First-principles data

Na2LiH3I2ClBr3 (space group P1) by DFT-PBEsol (remark: doubtful: the cell and its end members may not have kept one structure) -> ΔH_mix relative to Li3H3I2ClBr3 (Cm) and Na3H3I2ClBr3 (Cm) -0.015 meV atom⁻¹